- AgIn [Pm-3m]: TPSS density of states N(E) averaged over approximately EF ± 0.2 eV 0.393 states/eV per atom, mean Fermi speed 11.90 10⁵ m/s
- U₂NiHgSn₂ [#187]: r²SCAN density of states N(E) averaged over approximately EF ± 0.2 eV 0.880 states/eV per atom, spin polarisation of the electronic states near the Fermi level 35.35 %, maximum local spin moment 2.860 μB
- SiAl₂C [#166]: LDA density of states N(E) averaged over approximately EF ± 0.2 eV 0.183 states/eV per atom, mean Fermi speed 10.78 10⁵ m/s
- Hf₃Zr₃Ta₂N₂ [#69]: HSE06 density of states N(E) averaged over approximately EF ± 0.2 eV 0.447 states/eV per atom
- Ti₅C₂N₃ [#71], +1.5% equibiaxial strain in (001): r²SCAN density of states N(E) averaged over approximately EF ± 0.2 eV 0.349 states/eV per atom, strain-induced change in total energy 8.283 meV/atom, mean in-plane normal stress in the tension-positive convention 8.988 GPa
- Rh2Al3 [I4/mmm]: r²SCAN density of states N(E) averaged over approximately EF ± 0.2 eV 0.547 states/eV per atom
- Sr3Ga2As4 [C2/m], +1% uniaxial strain along [010], other dimensions held: r²SCAN density of states N(E) averaged over approximately EF ± 0.2 eV 0.054 states/eV per atom, strain-induced change in total energy 0.664 meV/atom, uniaxial stress σ (positive in tension) 0.894 GPa
- Pt₂RuAl₄ [#160]: LDA (remark: doubtful: the average over energy may be far from the value at the Fermi level itself, and can even change the other way) density of states N(E) averaged over approximately EF ± 0.2 eV 0.570 states/eV per atom
- MgFeRh₄Al₂ [#123]: HSE06 density of states N(E) averaged over approximately EF ± 0.2 eV 0.137 states/eV per atom, spin polarisation of the electronic states near the Fermi level -23.78 %, isotropic shear modulus μ (Hill approximation) 113.6 GPa, polycrystalline Young's modulus (Hill) 284.9 GPa, single-crystal elastic constant C11 346.7 GPa, single-crystal elastic constant C12 120.2 GPa
- TiSb [P213], on the lattice of ZrSb: LDA (VWN) density of states N(E) averaged over approximately EF ± 0.2 eV 0.710 states/eV per atom
- CaCd5As4 [P-3m1]: LDA density of states N(E) averaged over approximately EF ± 0.2 eV 0.182 states/eV per atom
- Ta₃NbRu₄ [#139], +1.6% uniaxial deformation along [110], cell otherwise fixed: rev-vdW-DF2 density of states N(E) averaged over approximately EF ± 0.2 eV 0.858 states/eV per atom
- Ge₃Si₂C [#156], shear strain of +3% between the [11-20] and [0001] directions: r2SCAN+rVV10 density of states N(E) averaged over approximately EF ± 0.2 eV 0.098 states/eV per atom
- YCo₂Si₂ [#139], external pressure of 20 GPa: r2SCAN+rVV10 density of states N(E) averaged over approximately EF ± 0.2 eV 0.414 states/eV per atom
- Sc₃TiSn₂N₂ [#156], +0.8% equibiaxial strain in (0001): PBEsol density of states N(E) averaged over approximately EF ± 0.2 eV 0.395 states/eV per atom, strain-induced change in total energy 1.808 meV/atom, mean in-plane normal stress in the tension-positive convention 2.235 GPa
- Cd₂ZnO₃ [#164]: PBEsol density of states N(E) averaged over approximately EF ± 0.2 eV 0.210 states/eV per atom
- NiAg₃Al₃ [#160]: v2-sregTM density of states N(E) averaged over approximately EF ± 0.2 eV 0.363 states/eV per atom
- TiRu₂Ga [#225], cell parameters taken from TiCo₂Ga: r²SCAN density of states N(E) averaged over approximately EF ± 0.2 eV 0.751 states/eV per atom, mean Fermi speed 3.836 10⁵ m/s, isotropic shear modulus μ (Hill approximation) 147.5 GPa, polycrystalline Young's modulus (Hill) 395.3 GPa, single-crystal elastic constant C11 567.1 GPa, single-crystal elastic constant C12 334.0 GPa
- silver, (110) biaxial strain, ε∥ = +1.5%, ε⊥ = 0: r2SCAN+D3(BJ) density of states N(E) averaged over approximately EF ± 0.2 eV 0.264 states/eV per atom, mean Fermi speed 14.56 10⁵ m/s
- Ni2CuSn [Pmmn]: LDA density of states N(E) averaged over approximately EF ± 0.2 eV 0.491 states/eV per atom, relative total energy (Fm-3m phase taken as zero) -11.16 meV/atom
- Y2Ag [P-62m], at 4 GPa: vdW-DF-cx density of states N(E) averaged over approximately EF ± 0.2 eV 0.781 states/eV per atom
- MnAg₃ [#221]: PBEsol (remark: not the ground state) density of states N(E) averaged over approximately EF ± 0.2 eV 0.628 states/eV per atom, mean Fermi speed 5.185 10⁵ m/s, spin polarisation of the electronic states near the Fermi level -50.34 %, isotropic shear modulus μ (Hill approximation) 30.86 GPa, polycrystalline Young's modulus (Hill) 84.80 GPa, single-crystal elastic constant C11 130.6 GPa
- SnTe₃ [#129], relaxed from P4/nmm: rVV10 density of states N(E) averaged over approximately EF ± 0.2 eV 0.507 states/eV per atom
- CsCl-type NpAs [Pm-3m]: mBEEF density of states N(E) averaged over approximately EF ± 0.2 eV 2.245 states/eV per atom, mean Fermi speed 1.111 10⁵ m/s, spin polarisation of the electronic states near the Fermi level 98.54 %, maximum local spin moment 3.980 μB; vs measured: NpAs (NaCl type, Fm-3m): ordered moment 2.5 μB (for Np)